Crystal; Space group; System; Method; Result
YCoNiAs2; P4/nmm, #129; -; MACE-MPA-0 (machine-learned potential); "elastic constant C44 53.51 GPa; νH 0.334; polycrystalline P-wave velocity 5.077 km/s; transverse elastic wave velocity in the polycrystal 2.533 km/s; elastic-constant Debye temperature TD 336.6 K"
YWO4; I41/a; at 12 GPa; DFT (PBEsol); electronic DOS in a window of about ±0.4 eV centered on the Fermi energy 0.650 states/eV per atom